- Sb substituting for Si at the coincidence interface of tetragonal WSi2(110) with Si-terminated 3C-SiC(111), most compressed Si site, solute density 1/0.71 nm⁻², coincidence cell 4:9, twist 0.2°, ε(SiC) = -1.7%, -2.5%: DFT (r2SCAN) (remark: not checked against measurements; an idealized interface, with no sites tried inside the SiC) segregation energy from a substitutional site in bulk WSi2 (negative if bound) -0.41 eV
- WSi2 (C11b), (114)[1-10] symmetric tilt GB, P on Si site, solute at the Si site with the most free volume, 1 atom per 0.82 nm²: DFT (r2SCAN) (remark: not checked against measurements) segregation energy from a substitutional site in bulk WSi2 (negative if bound) -0.65 eV
- B on the Si site at the coincidence interface between tetragonal WSi2(110) and N-terminated TiN(111), Γ = 1/0.71 atoms/nm², 4:9 interface supercell, twisted by 0.2°, TiN lattice strained 1.2% and 0.4%: RPBE (remark: not checked against measurements; an idealized interface, with no sites tried inside the TiN) segregation energy from a substitutional site in bulk WSi2 (negative if bound) (most stable site) -1.47 eV